| Crystal | System | Theory | Remark | Ground-state Bader charge of Hf [e] | q<sub>Bader</sub>(Hf) with the core hole (hole charge included) [e] |
|---|---|---|---|---|---|
| HfO<sub>2</sub> (amorphous, 6.7 surface OH per nm²) | surface Hf atom (bonded to 6 O, and to N of the adsorbate; 3.0 Å below the adsorbate-free surface's top heavy atom) beside the adsorbed product of the step O-H* + ZrCp(NMe2)3 → O-Zr(C5H5)(NMe2)2* + HNMe2, at a coverage of 0.84/nm² | r²SCAN on r²SCAN+rVV10 geometries | one small patch, and a learned potential made the glass; the product may have lower forms | 2.67 | 2.78 |